First-principles data

Q: What does PBEsol+D3(BJ) give for Cu4P (space group I4/m, #87)?
A: The DOS within ~0.2 eV of E_F is 0.291 states/eV per atom.

Task: estimate the optB88-vdW result for HfTaW4 (space group Cmmm).
Answer: DOS within ~0.2 eV of E_F 0.616 states/eV per atom

Q: What does HSE06 give for Sc6Al2CN (space group Fm-3m) (-2.4% uniaxial strain along [111])?
A: The DOS within ~0.2 eV of E_F is 0.256 states/eV per atom.

Q: What does optB88-vdW give for Ta8MnMo (space group P-1)?
A: The DOS within ~0.2 eV of E_F is 0.923 states/eV per atom.

Task: estimate the HSE06 result for SiV3 (space group Pm-3m, #221).
Answer: DOS within ~0.2 eV of E_F 0.881 states/eV per atom and ⟨v_F⟩ 2.457 10⁵ m/s

Q: What does r2SCAN give for AlNbTiW (space group P4mm, #99) (at 7.5 GPa)?
A: The DOS within ~0.2 eV of E_F is 0.514 states/eV per atom and the ⟨v_F⟩ is 2.914 10⁵ m/s.

Task: estimate the HSE06 result for As3Sc4Se (space group Cmmm, #65).
Answer: DOS within ~0.2 eV of E_F 0.198 states/eV per atom

Task: estimate the HSE06 result for MnP-type SV (-1% biaxial strain in the (001) plane).
Answer: DOS within ~0.2 eV of E_F 0.420 states/eV per atom, elastic strain energy 2.538 meV atom⁻¹ and avg. in-plane stress (+ = tension) -2.976 GPa

Task: estimate the TASK result for F6LiRbZn (space group P312, #149) (on the lattice of RbLiHgF6).
Answer: DOS within ~0.2 eV of E_F 1.310 states/eV per atom

Task: estimate the LDA result for Si4W3 (space group I4/mmm, #139) (+1.12% shear strain between [110] and [001]).
Answer: DOS within ~0.2 eV of E_F 0.171 states/eV per atom

Task: estimate the HSE03 result for HfZr2 (space group P6/mmm, #191) (-1.5% biaxial strain in the (0001) plane).
Answer: DOS within ~0.2 eV of E_F 0.563 states/eV per atom, ⟨v_F⟩ 3.929 10⁵ m/s, elastic strain energy 7.905 meV atom⁻¹ and avg. in-plane stress (+ = tension) -3.857 GPa

Task: estimate the LAK result for Al5N2As3 (space group R3m).
Answer: DOS within ~0.2 eV of E_F 0.041 states/eV per atom

Task: estimate the r2SCAN result for Ni2AgAl3 (space group Cmmm).
Answer: DOS within ~0.2 eV of E_F 0.293 states/eV per atom

Task: estimate the BEEF-vdW result for C3Hf2V2 (space group I4/mmm, #139).
Answer: DOS within ~0.2 eV of E_F 0.790 states/eV per atom

Task: estimate the r2SCAN result for Sc6Ga2O (space group Fm-3m) (remark: doubtful: the average over energy may be far from the value at the Fermi level itself, and can even change the other way).
Answer: DOS within ~0.2 eV of E_F 1.055 states/eV per atom

Task: estimate the PBEsol result for As2Ba (space group P21/m, #11).
Answer: DOS within ~0.2 eV of E_F 0.197 states/eV per atom